DFT results

We ran r2SCAN molecular dynamics on the recoil ejection of TiF from the surface of initially bare TiN(100), then modified (N replaced by 3 F: 1.4 per nm²) (kick along the outward normal to the group TiF as a whole, which has 4 Ti-N and 1 Ti-F bonds to the surface and whose Ti lies 1.79 Å below the highest atom, 0.71 nm² cell at 0 K) (remark: not checked against measurements) and found that its estimated kinetic energy of outward center-of-mass motion of escaped TiF for a recoil of 8.397 eV is 0.51 eV and its estimated kinetic energy of outward center-of-mass motion of escaped TiF for a recoil of 10.31 eV is 2.46 eV.